Calculated properties

rev-vdW-DF2 predicts that Rh(C2H4)2(acac) adsorbed on Rh(111) precovered with 7.6 O per nm² (1.57 nm² cell, acac: acetylacetonate) (remark: this method missed its lab check on clean surfaces; it may split as it lands; the layer has a lower arrangement that the search missed; it binds differently on the clean surface) has an E_ads − E_ads(clean surface), positive if weaker of 0.90 eV.